Calculations on a perfect crystal of fcc Ir (tensile test along the (111) normal at 0 K with fixed in-plane lattice parameters and no shear, slip prevented by using the smallest cell, tension taken as positive) with RPBE yield a normal stress at 18% elongation of 47.1 GPa, a normal stress at 18.75% elongation of 46.9 GPa, a normal stress at 19.5% elongation of 46.7 GPa, a normal stress at 21% elongation of 46.0 GPa, a normal stress at 24% elongation of 43.9 GPa and a normal stress at 27% elongation of 41.0 GPa.

Calculations on Si in an interstitial position (Si$_{\mathrm{i}}$) in rhombohedral lead zirconate titanate 50/50 (Pb$_{2}$ZrTiO$_{6}$) in No. 160 with r2SCAN with HSE06 band edges (remark: a lower state may be missing; the host's gap is unsure) yield a (+4/+2) CTL above the VBM of 2.97 eV and a (+4/+2) CTL below the CBM of 0.90 eV.

Calculations on an interstitial O2 molecule in amorphous InGaZnO4 (at a site beside a void where it rests at charge 0 as a triplet O2 molecule, with O bonded to In at 2.62 Å, and O bonded to no metal) with HISS (remark: a learned potential made the glass; not checked against measurements, and a related check on crystals missed; one site in one model) yield a (0/-1) CTL below the CBM of 1.08 eV.

Calculations on a Cl atom (in Cl3Hf; bonded to Hf; Cl-Hf 2.33 Å) of reacted HfCl4 (split into Cl3Hf (on F and O) and Cl (on Al)) on amorphous Al$_{2}$O$_{3}$ with a surface fluorine density of 7.2 nm⁻² (θ = 0.90 nm⁻²) with HSE06 ΔSCF on r2SCAN+rVV10 geometries (remark: not checked against measurements; one small patch, and a learned potential made the glass; the surface is metastable, as it has a lower form; other products may be lower) yield a Cl 2p3/2 BE shift (reference: Cl attached to Hf in HfCl$_{4}$ vapor) of -0.80 eV.

Calculations on acetic acid adsorbed on Si(111), with one Cl on each top Si atom (non-dissociative adsorption, θ = 0.87 nm⁻²) with r2SCAN+rVV10 yield a closest-contact distance between adsorbate O and surface Cl atoms not bonded to each other of 3.24 angstrom, a largest change in C-H bond length on adsorption of 0.002 angstrom, a largest change in C-O bond length on adsorption of 0.002 angstrom and a largest change in O-H bond length on adsorption of 0.001 angstrom.

Calculations on the initial uptake of MoO2Cl2 after the inhibitor aniline (100 Pa; a full layer wherever it stays) on bare Mo(110) versus 4H-SiC(0001), with one H on each top Si atom (P$_{prec}$ = 10 Pa) with transition-state theory on r2SCAN+rVV10 (no better than guessing on published processes) (remark: this method missed its lab check on sticking probabilities; first steps on ideal surfaces, not a film's selectivity; the limits are for a further step that takes 1 s or no time; this approach missed its lab check on selectivity; uptake on Mo(110) may be too high) yield a lower limit of log10 of the uptake rate on Mo(110) over that on H-terminated SiC (250 °C) of 5.8, a lower limit of log10 of the uptake rate on Mo(110) over that on H-terminated SiC (400 °C) of 2.1, a lower limit of log10 of the uptake rate on Mo(110) over that on H-terminated SiC (550 °C) of 1.7, a upper limit of log10 of the uptake rate on Mo(110) over that on H-terminated SiC (250 °C) of 13.3, a upper limit of log10 of the uptake rate on Mo(110) over that on H-terminated SiC (400 °C) of 12.3 and a upper limit of log10 of the uptake rate on Mo(110) over that on H-terminated SiC (550 °C) of 13.0.

With transition-state theory on r2SCAN+rVV10 (no better than guessing on published processes), we obtain for the initial uptake of bis(ethylcyclopentadienyl)ruthenium after the inhibitor bis(dimethylamino)dimethylsilane (100 Pa; a layer with a one-molecule gap in each cell wherever it stays, which leaves SiOCH with none) on clean W(110) vs. SiOCH modelled as methylated a-SiO$_{2}$ with 2.8 Si-CH$_{3}$/nm² and 1.4 OH/nm² (P$_{prec}$ = 10 Pa) (remark: this method missed its lab check on sticking probabilities; first steps on ideal surfaces, not a film's selectivity; one patch of a glass that a learned potential made; the slab may have a lower form; this approach missed its lab check on selectivity; uptake on SiOCH may be too high; uptake on W(110) may be too high) a log10 of the uptake rate ratio of W(110) to SiOCH at 250 °C of 18.6 and a log10 of the uptake rate ratio of W(110) to SiOCH at 350 °C of 15.6.

Calculations on the reaction Mg* + 2 Cl* + 2 N2H4(g) → Mg vacancy + MgCl2(N2H4)2(g) at a top Mg atom (originally bonded to 5 Cl) on MgCl$_{2}$(10-14) facet (1.56 nm² slab cell) with HSE06-D3(BJ)//r2SCAN+rVV10 (remark: not checked against measurements) yield a ΔE$_{rxn}$ per atom removed (overall reaction) of 0.81 eV.

Calculations on Mn replacing Hf (MnHf) in monoclinic hafnium zirconate (HfZrO$_{4}$) in No. 7 (spin state with total moment 3 μB for defect charge 0 and 4 μB for defect charge -1) with DD-r2SCAN (remark: the host also self-traps holes; such values missed their lab check) yield a full width at half maximum of the emission band at 0 K for hole capture at charge -1 of 0.50 eV.

With PBEsol on rescaled r2SCAN geometries, we obtain for O in an interstitial position (O$_{\mathrm{i}}$) in tetragonal titanium trialuminide (TiAl$_{3}$) in No. 139 (minimum-energy position, for H$_{2}$O decomposing to dissolved O and free H$_{2}$) (remark: not checked against measurements) a solution energy E$_{sol}$ excluding zero-point energy of 0.32 eV and an E$_{sol}$ incl. r2SCAN ZPE of 0.09 eV.

Calculations on the gas-phase oxidative addition RhCl(CO) + SiH4 → RhH(SiH3)Cl(CO) with ωB97X-D3(BJ) yield a ΔS$_{rxn}$ at 298 K and 1 bar of -130.8 J/(mol K) and a change in zero-point energy on reaction of 8.9 kJ/mol.

Calculations on an O atom (bonded to 1 In, 2 Ga and 1 Zn at 1.82 to 2.31 Å) in amorphous indium gallium zinc oxide with an atomic ratio of In:Ga:Zn = 2:2:1 (defect-free quenched configuration #6) with r2SCAN with semicore states (remark: such values missed their lab check; a learned potential made the glass; the sign means little, as η is near 1) yield a ¹⁷O C_Q of 2.42 MHz.

Calculations on a C-on-Si antisite paired with O replacing C (CSi–OC) in 4H-carborundum (lowest formation energy configuration for each q) with HSE (remark: not checked against measurements) yield a (+1/0) CTL above the VBM of 2.47 eV, a ∂(ε(+1/0) − E$_{VBM}$)/∂P of 1 meV/GPa and a ∂(E$_{CBM}$ − ε(+1/0))/∂P of 1 meV/GPa.

Calculations on an O atom (in ClMoO2; bonded to Mo, and to Ge of the surface) of the adsorbed product of the step MoO2Cl2 → MoO2Cl* + Cl* on clean (100) surface of germanium with p(2×2) ordering of buckled dimers (θ = 0.78 nm⁻²) with PBEsol ΔSCF on r2SCAN+rVV10 geometries (remark: not checked against measurements; the product may have lower forms; less sure, as electrons probably drifted into a level that the hole pulls down) yield an O 1s BE shift (reference: O attached to Mo in MoO$_{2}$Cl$_{2}$ vapor) of -3.25 eV.

Calculations on wurtzite GaN doped with 25% Sc on the cation sites ((0001) thin film under -2% biaxial strain, one quasirandom Ga$_{36}$Sc$_{12}$N$_{48}$ supercell) with r²SCAN (remark: the same calculation in HSE06 missed its lab check) yield a calculated band-gap energy (counting any defect levels) of 3.04 eV.

With ωB97M-V/SMD//B3LYP-D4 with no outer waters, we obtain for the aqueous conversion of [MoOF(OH)2(H2O)2] (distorted octahedral, doublet) to [MoOF(OH)2(H2O)] (trigonal bipyramidal, doublet) (equation balanced using liquid H2O) (remark: not checked against measurements) a ΔG⦵ at 25 °C of 7.3 kJ/mol.

With r²SCAN, we obtain for Cu at the Σ3 (112)[1-10] symmetric tilt grain boundary in fcc Al (substituting for Al 1.1 Å from the boundary plane, one solute atom per 0.78 nm²) (remark: this method missed its lab check) an impurity segregation energy with respect to the substitutional position in bulk Al (negative = attractive) of -0.04 eV.

Calculations on CO adlayer on the Pt(111) surface (slab cell with a surface area of 1.29 nm²) with rev-vdW-DF2 yield a work function of the adsorbate-covered surface at 0.8 per nm² of 6.15 eV, an average QTAIM (Bader) charge per adsorbate at 0.8 nm⁻² of -0.20 e, a work function of the adsorbate-covered surface at 2.3 per nm² of 6.17 eV, an average QTAIM (Bader) charge per adsorbate at 2.3 nm⁻² of -0.08 e, a work function of the adsorbate-covered surface at 4.7 per nm² of 6.16 eV and an average QTAIM (Bader) charge per adsorbate at 4.7 nm⁻² of -0.06 e.

With ωB97M-V//ωB97X-D3(BJ), we obtain for the gas-phase dissociation ZnEt2(py)⁻ → ZnEt(py)⁻ (as loosely held pieces) + C2H5 (py: pyridine) (remark: not checked against measurements) an energy of dissociation at 0 K of 2.59 eV.

Calculations on cyclo-[CCHCHCHCH] on Si-terminated NbSi$_{2}$(10-12) with optB88-vdW//rev-vdW-DF2 (remark: the same calculation in rev-vdW-DF2 missed its lab check; the surface itself rearranges) yield an E$_{form}$ using CH$_{4}$ gas and H$_{2}$ gas as references of 5.06 eV.

With GGA-PBEsol, we obtain for W substituting for Ti at the (131) twin boundary in C54 TiSi2 (one solute atom per 0.73 nm², with a the shortest axis and c the longest) (remark: not checked against measurements) a change in Griffith work of interfacial separation per solute atom (Rice-Wang, negative if embrittling), solute kept at the site where cleavage finds it of 0.64 eV.

Calculations on oxygen vacancy near the interface of (0001)-oriented GaN with Al$_{2}$O$_{3}$ (2.7 Å into the amorphous Al2O3 from interface 1, the Ga face, (0001), of GaN against Al2O3, total charge 0, reaction: the O vacancy + H2 → 2 H on its cations) with r2SCAN + harmonic transition-state theory (remark: one path at one site in one model; only H's modes are counted, with one too many at the saddle; no tunnelling; not checked against measurements) yield a kinetic isotope effect on the reverse rate constant, k$_{H}$/k$_{D}$, at 125 °C of 1.6 and a kinetic isotope effect on the reverse rate constant, k$_{H}$/k$_{D}$, at 400 °C of 1.2.

With HSE, we obtain for oxygen vacancy (V_O) close to the interface between amorphous HfO$_{2}$ and amorphous In$_{3}$GaZn$_{2}$O$_{8}$ (at a depth of 6.4 Å in amorphous In$_{3}$GaZn$_{2}$O$_{8}$ from interface 1, with 1 Ga, 2 In and 1 Zn nearest neighbors, E$_{F}$ = E$_{VBM}$ of a-In$_{3}$GaZn$_{2}$O$_{8}$, relative to molecular O$_{2}$) (remark: one site in one model; a lower structure may be missing; not checked against measurements) an E$_{f}$ (q = +2) of -2.23 eV.

With TASK on r2SCAN geometries, we obtain for P-substituted SiGe (F-43m, Ge-site dopant fraction 6.25%, dopant concentration 1.5×10²¹ cm⁻³) (ordered alloy phase, periodic dopants in the neutral charge state, undoped r2SCAN lattice vectors, spin-orbit effects omitted) (remark: not checked against measurements) a free-electron count per dopant of 1.

Calculations on hexagonal Pt$_{3}$Tl$_{2}$ in No. 194 (r2SCAN-relaxed structure) with GGA-PBEsol yield a ballistic-limit conductance per cross-sectional area, current crossing the (0001) plane of 0.0779 ×10¹⁵ S/m², a ballistic-limit conductance per cross-sectional area, current crossing the (10-10) plane of 0.0889 ×10¹⁵ S/m², a ballistic-limit conductance per cross-sectional area, current crossing the (11-20) plane of 0.0910 ×10¹⁵ S/m² and a ballistic-limit conductance per cross-sectional area, current crossing the (10-11) plane of 0.0943 ×10¹⁵ S/m².

Calculations on AlHF$_{2}$(ads) → AlF$_{2}$(ads) + H(ads) on the W(110) surface with RPBE//rev-vdW-DF2 yield an activation energy (E$_{a}$) relative to the adsorbed reactant state of 0.03 eV and an apparent activation barrier, referenced to the gas-phase reactant of -1.92 eV.

Calculations on the NO* adlayer on Mo–Si-terminated tetragonal MoSi$_{2}$(110) (slab cell with a surface area of 1.25 nm²) with optB88-vdW//rev-vdW-DF2 (remark: not checked against measurements) yield an average chemisorption or physisorption energy per adsorbate at 2.4 per nm², negative if bound of -2.98 eV, an average chemisorption or physisorption energy per adsorbate at 5.6 per nm², negative if bound of -2.66 eV, an average chemisorption or physisorption energy per adsorbate at 8.0 per nm², negative if bound of -2.44 eV, an average chemisorption or physisorption energy per adsorbate at 8.8 per nm², negative if bound of -2.30 eV and an average chemisorption or physisorption energy per adsorbate at 9.6 per nm², negative if bound of -2.17 eV.

Calculations on a Cl atom (bonded to Si of the surface) of reacted SiHCl3 (split into Cl2HSi (on Ni and Si) and Cl (on Si)) on clean NiSi(010) slab (Miller indices referred to the Pnma cell with b shortest) (θ = 0.89 nm⁻²) with r2SCAN ΔSCF on r2SCAN+rVV10 geometries (remark: its lab check passed, but had no case like this; the thin slab distorts; the surface is metastable, as it has a lower form; other products may be lower) yield a Cl 2p3/2 binding energy (referenced to the Fermi level, calibrated to one measured line) of 198.73 eV.

With r2SCAN-D4//ωB97X-D3(BJ), we obtain for the electron-induced loss of a singly charged bromine cation from gas-phase SiOBr$_{2}$ leaving neutral SiOBr and 2 free electrons (remark: not checked against measurements) a thermochemical threshold E$_{th}$(0 K) of 15.32 eV.

With GGA-PBEsol, we obtain for wurtzite AlN with Mg on 25% of the cation sites and Sn on 25% of the cation sites (stress-free, one quasi-random Al24Mg12Sn12N48 cell, single domain) (remark: the same calculation in r2SCAN+rVV10 missed its lab check) a piezo coefficient d33 of 8.9 pm/V, a piezo coefficient d31 of -3.8 pm/V, a piezo coefficient d15 of -5.2 pm/V and a d33,f piezo coefficient of a clamped thin film (c-axis direction) of 6.16 pm/V.

Calculations on an O atom (neighbours Ga at 1.86 Å (which has 5 O), Ga at 1.93 Å (4 O), In at 2.07 Å (6 O); 3.8 Å from the defect) at an O vacancy holding two H (charge 0; as two H on metals; the missing O was bonded to 3 Ga; nearest metals Ga at 2.0 Å, Ga at 2.0 Å, Ga at 2.5 Å, Ga at 3.2 Å and Ga at 3.6 Å) in amorphous In-Ga oxide (In:Ga = 1:5) with LAK on r2SCAN geometries (remark: such values missed their lab check; a learned potential made the glass) yield a ¹⁷O C_Q of 4.40 MHz and an EFG asymmetry parameter η of 0.32.

With optB88-vdW on rev-vdW-DF2 geometries, we obtain for an ordered monolayer of C6H6O (R-OH → RO* + ½ H2, R = phenyl) on bare Cu(111) (3.64 molecules per nm², 1 per cell) (remark: this kind of calculation missed its lab check; such changes were mostly too negative; noisy by about 0.05 eV) a coating-induced work function change of -0.52 eV.